Computed values

Crystal, Case, Theory, Remark, Energy relative to the wurtzite phase [meV per formula unit]
zinc-blende phase of Al0.75Sc0.25N in which titanium substitutes for 8.33% of the cations and carbon for 8.33% of the anions, "zero pressure, one Al32Sc12Ti4C4N44 SQS", DFT (r2SCAN), not checked against measurements, 117.9
zinc-blende phase of Al0.67Sc0.33N in which silicon substitutes for 4.17% of the cations and carbon for 4.17% of the anions, "zero pressure, one Al30Sc16Si2C2N46 SQS", DFT (LDA), not checked against measurements, 102.4
rocksalt-structured AlN with 4.17% of its cation sites taken by Ca and 4.17% by Ge, "zero pressure, one Al44Ca2Ge2N48 SQS", r²SCAN+rVV10, this method missed its lab check, 351.7
"GaN with 8.33% cation-site Cr doping in the layered-hexagonal (h-BN-type) phase, layers held planar", "zero pressure, one Ga44Cr4N48 SQS", r²SCAN+rVV10, not checked against measurements, 404.5
cubic zinc-blende AlN with 16.7% of the cations substituted by Ca and 16.7% by Ge, "zero pressure, one Al32Ca8Ge8N48 SQS", DFT (r2SCAN), not checked against measurements, 53.6
rocksalt-structured Zn0.67Mg0.33O with substitutional Al (8.33% of cation sites) and charge-compensating cation vacancies (4.17% of cation sites), "zero pressure, one Zn26Mg16Al4O48 SQS", DFT-PBEsol, the same calculation in r2SCAN+rVV10 missed its lab check, 6.5
rocksalt-structured ZnO with 16.7% of its cation sites taken by Li and 16.7% by Sc, "zero pressure, one Zn32Li8Sc8O48 SQS", HSE06 on r²SCAN+rVV10 geometries, the same calculation in r2SCAN+rVV10 missed its lab check, 31.8
rock salt AlN with P on 2.08% of the anion sites, "stress-free, Al48PN47 cell", r²SCAN+rVV10, this method missed its lab check, 350.3
"ZnO:Na,Al (8.33 and 8.33 cat%, respectively), layered hexagonal structure with the layers fixed flat", "zero pressure, one Zn40Na4Al4O48 SQS", HSE06 on r²SCAN+rVV10 geometries, not checked against measurements, 88.3
cubic zinc-blende AlN with 16.7% of the cations substituted by Be and 16.7% by Ge, "zero pressure, one Al32Be8Ge8N48 SQS", DFT-PBEsol, not checked against measurements, 7.9
layered hexagonal (held flat) BeO with Zn on 8.33% of the cation sites, "stress-free, one quasi-random Be44Zn4O48 cell", DFT (r2SCAN), not checked against measurements, 251.9
"(Ca, O)-codoped rock-salt Al0.75Sc0.25N with 4.17% of the cations replaced by Ca and 4.17% of the anions by O", "zero pressure, one Al34Sc12Ca2N46O2 SQS", DFT (LDA), the same calculation in r2SCAN+rVV10 missed its lab check, 81.8
zinc blende BeO doped with 4.17% Mg on the cation sites, "zero pressure, one Be46Mg2O48 SQS", DFT (r2SCAN), not checked against measurements, 18.6
"GaN:Li,Ta (12.5 and 12.5 cat%, respectively), layered hexagonal structure with the layers fixed flat", "zero pressure, one Ga36Li6Ta6N48 SQS", DFT (r2SCAN), not checked against measurements, 204.3
zinc blende Al0.67Sc0.33N with Ca on 8.33% of the cation sites and Ti on 8.33% of the cation sites, "stress-free, one quasi-random Al24Sc16Ti4Ca4N48 cell", HSE06 on r²SCAN+rVV10 geometries, not checked against measurements, 125.5
cubic zinc-blende Al0.67Sc0.33N with 8.33% of the cations substituted by Zn and 8.33% by Hf, "zero pressure, one Al24Sc16Hf4Zn4N48 SQS", DFT (r2SCAN), not checked against measurements, 118.9